With PBEsol, we obtain for a S substitutional on As in In$_{3}$AlAsSb$_{3}$ (Amm2, No. 38) (1/4 substitution) a substitutional energy of -0.13 eV.

With vdW-DF3-opt1, we obtain for Ga substituting for Ge in GeTe2 (I-4) (1 in 10) (remark: doubtful: it includes the strain energy of another functional's geometry) a substitutional energy of -0.65 eV.

With PBEsol, we obtain for a Ta substitutional on Mo in tin molybdenum oxide (SnMoO$_{4}$) (I4$_{1}$md, No. 109) (1/4 substitution) (remark: not the ground state) a substitutional energy of -2.83 eV.

Calculations on a Cr substitutional on Al in B2 IrAl (Pm$\bar{3}$m, No. 221) (1/16 substitution) with PBEsol yield a substitutional energy of 2.02 eV.